## K3SeO4H (P-43m)
SG4 results
remark: without LO-TO splitting
highest optical phonon frequency at Γ: 822 1/cm

## ScCaNaF<sub>6</sub> (P3)
SevenNet-0 (machine-learned potential) results
G<sub>H</sub>: 43.18 GPa
Hill-averaged Young's modulus: 111.1 GPa
stiffness matrix element C11: 146.1 GPa
stiffness matrix element C12: 57.59 GPa
stiffness matrix element C13: 60.69 GPa
stiffness matrix element C33: 131.6 GPa

## ordered Cd<sub>0.5</sub>Zn<sub>0.5</sub>Sn<sub>0.5</sub>Ge<sub>0.5</sub>O<sub>2</sub> (Pm)
optB88-vdW results
harmonic average of the effective mass of holes over crystal directions: 0.597 m₀

## PbZn<sub>6</sub>S<sub>6</sub>Se (R3m)
r2SCAN+rVV10 results
cell volume per atom: 21.4 Å³/atom

## GeBiO<sub>2</sub>I (I4mm)
PBEsol results
harmonic average of the effective mass of holes over crystal directions: 1.305 m₀
median energy of optical transitions: 4.772 eV

## ZrTaC<sub>2</sub> (Pmmn)
r²SCAN results
density of states N(E) averaged over approximately E<sub>F</sub> ± 0.2 eV: 0.262 states/eV per atom

## KInSe (Cmcm), on the lattice of KAuSe
r²SCAN results
density of states N(E) averaged over approximately E<sub>F</sub> ± 0.2 eV: 0.340 states/eV per atom

## layered perovskite MgRb<sub>2</sub>F<sub>4</sub>, [100] axis strained uniaxially by +3%
HSE06 results
cell volume per atom: 16.8 Å³/atom

## MnCrNb<sub>2</sub> (Fm-3m), [001] axis strained uniaxially by -1%
HSE06 results
cell volume per atom: 14.2 Å³/atom

## SbN2S2 (C2/m)
HSE06+D3(BJ) results
density of states N(E) averaged over approximately E<sub>F</sub> ± 0.4 eV: 0.293 states/eV per atom

## δ-Al<sub>3</sub>Pd<sub>2</sub> (P-3m1), at a pressure of 1.5 GPa
LDA results
cell volume per atom: 15.2 Å³/atom

## inverse perovskite SnCa<sub>3</sub>O, -0.75% biaxial strain parallel to (111)
HSE06 results
cell parameter a: 4.807 angstrom
crystallographic density D<sub>x</sub>: 3.810 g/cm³
average nearest-neighbor distance: 2.601 angstrom
shortest bond length from Sn to its first coordination sphere: 3.388 angstrom
longest Sn bond length in the first coordination shell: 3.411 angstrom
ε<sub>⊥</sub> (normal to the (111) plane): 0.246 %
experiment: unstrained SnCa3O (antiperovskite, Pm-3m): a = 4.834 Å

## Au<sub>3</sub>Ni (P4/mmm), (001) plane strained biaxially by -4.5%, remaining dimensions unchanged
HSE06 results
lowest Γ-point phonon frequency excluding acoustic modes (imaginary reported as negative): 93.06 1/cm

## AlPd<sub>7</sub> (Fm-3m), fixed Ag<sub>7</sub>Al cell
LDA results
calculated bandgap energy: 0.00 eV

## ordered AlP<sub>0.2</sub>As<sub>0.2</sub>Sb<sub>0.6</sub> (Imm2), at a pressure of 1 GPa
GW (G0W0@PBEsol) results
calculated bandgap energy: 1.53 eV

## Al<sub>2</sub>Ir<sub>2</sub>La (I4/mmm)
PBEsol results
density of states N(E) averaged over approximately E<sub>F</sub> ± 0.2 eV: 0.510 states/eV per atom
G<sub>H</sub>: 55.54 GPa
Hill-averaged Young's modulus: 145.2 GPa
stiffness matrix element C11: 201.8 GPa
stiffness matrix element C12: 104.4 GPa
stiffness matrix element C13: 85.45 GPa